Computed values

Ca2Ni3 (Cmce, #64) by DFT-r2SCAN => optical dielectric constant (real part, 633 nm) -1.2, imaginary dielectric function ε_2(633 nm) 19
Mg3ZnGa2 (Ibam, #72) by DFT-r2SCAN => optical dielectric constant (real part, 633 nm) 0.97, imaginary dielectric function ε_2(633 nm) 53
Sr2NiAuN (P4/mmm) by DFT-r2SCAN => optical dielectric constant (real part, 633 nm) 0.03, imaginary dielectric function ε_2(633 nm) 8.9
Ca2Pt3InAl4 (P-4m2, #115) by DFT-r2SCAN => optical dielectric constant (real part, 633 nm) -12, imaginary dielectric function ε_2(633 nm) 15
NiRh4Pt3 (I4/mmm, #139) by DFT-r2SCAN => optical dielectric constant (real part, 633 nm) -27, imaginary dielectric function ε_2(633 nm) 29
Y3NiRh (P21/m, #11) by DFT-r2SCAN => optical dielectric constant (real part, 633 nm) -0.29, imaginary dielectric function ε_2(633 nm) 20
Hf2CuAg3 (P4mm) by DFT-r2SCAN => optical dielectric constant (real part, 633 nm) 4.2, imaginary dielectric function ε_2(633 nm) 24
MgPdSn2 (P21/m, #11) by DFT-r2SCAN => optical dielectric constant (real part, 633 nm) -8.9, imaginary dielectric function ε_2(633 nm) 25
Y5RuPd4 (P4/mmm) by DFT-r2SCAN => optical dielectric constant (real part, 633 nm) -5.8, imaginary dielectric function ε_2(633 nm) 11
Ti2TeSe3 (Pm) by r2SCAN+rVV10 => optical dielectric constant (real part, 633 nm) 1.4, imaginary dielectric function ε_2(633 nm) 9.0
PrRu2Ge2 (I4/mmm, #139) by DFT-r2SCAN => optical dielectric constant (real part, 633 nm) 4.4, imaginary dielectric function ε_2(633 nm) 17
ScHf2ZrP4 (P2/m, #10) by DFT-r2SCAN => optical dielectric constant (real part, 633 nm) 1.5, imaginary dielectric function ε_2(633 nm) 8.0
Li2Au (Pnma, #62) by DFT-r2SCAN => optical dielectric constant (real part, 633 nm) -12, imaginary dielectric function ε_2(633 nm) 8.6
Ba2Au4InSn3 (P-4m2, #115) by DFT-r2SCAN => optical dielectric constant (real part, 633 nm) -6.2, imaginary dielectric function ε_2(633 nm) 18
Th2CoNi (P21/m, #11) by DFT-r2SCAN => optical dielectric constant (real part, 633 nm) -2.6, imaginary dielectric function ε_2(633 nm) 29
nickel monosilicide (Pmmn, #59) by DFT-r2SCAN => optical dielectric constant (real part, 633 nm) 1.7, imaginary dielectric function ε_2(633 nm) 23
Mg2InGa (Fm-3m, #225) by DFT-r2SCAN => optical dielectric constant (real part, 633 nm) -17, imaginary dielectric function ε_2(633 nm) 2.5
Co2WGa (P4/mmm, #123) by DFT-r2SCAN => optical dielectric constant (real part, 633 nm) 2.7, imaginary dielectric function ε_2(633 nm) 21
Ca2NiCoO6 (I4/m, #87) by r2SCAN+U => optical dielectric constant (real part, 633 nm) 1.3, imaginary dielectric function ε_2(633 nm) 11
TaNb6Mo2 (C2/m, #12) by DFT-r2SCAN => optical dielectric constant (real part, 633 nm) -2.9, imaginary dielectric function ε_2(633 nm) 23
Ti6NbZn (P4/mmm) by DFT-r2SCAN => optical dielectric constant (real part, 633 nm) -4.7, imaginary dielectric function ε_2(633 nm) 18
Y2MgPt4Zn3 (P-4m2, #115) by DFT-r2SCAN => optical dielectric constant (real part, 633 nm) -6.3, imaginary dielectric function ε_2(633 nm) 18
InGa2Ge (R-3m, #166) by DFT-r2SCAN => optical dielectric constant (real part, 633 nm) -30, imaginary dielectric function ε_2(633 nm) 32
LaPtAg (Cmcm, #63) by DFT-r2SCAN => optical dielectric constant (real part, 633 nm) 2.6, imaginary dielectric function ε_2(633 nm) 15